First-principles data

compound	symmetry	case	functional	net spin moment of the cell [μB]	largest spin moment on one atom [μB]
Mg2O4Si	Fd-3m	platinum substitutional on magnesium, 1 of 16 replaced	SCAN	2	1.293